DFT results

DFT (PBE) run on GaAlBi2 (space group P-4m2) finished: cell volume per atom = 33.5 A^3/atom